Simulation summary

V3MoO6 in R3 by SCAN (remark: doubtful: it includes the strain energy of another functional's geometry) -> formation energy -2.40 eV/atom
MnGaSe2I in P2/m by LDA (remark: not the ground state) -> formation energy -0.20 eV/atom